Computed values

We ran r²SCAN on Zn₃Mg₂Ba₂ in C2/m and found that its compression modulus is 27 GPa.